Crystal & System & Theory & Remark & log10 uptake rate ratio (H-terminated Si/SiO₂) at 400 °C & log10 uptake rate ratio (H-terminated Si/SiO₂) at 500 °C & log10 uptake rate ratio (H-terminated Si/SiO₂) at 600 °C \\
\hline
2×1 reconstruction of Si(100) saturated with one H per dimer atom, compared against amorphous SiO₂ carrying 4.1 OH per nm² & initial uptake of GeCl4 with no inhibitor, precursor at 10 Pa & transition-state theory on optB88-vdW//r2SCAN+rVV10 (no better than guessing on published processes) & r2SCAN+rVV10 missed its lab check on sticking probabilities; first steps on ideal surfaces, not a film's selectivity; one patch of a glass that a learned potential made; the reference surface relaxed to a lower form; the slab has a lower form; this approach missed its lab check on selectivity; uptake on SiO2 may be too high & -3.7 & -3.0 & -2.4 \\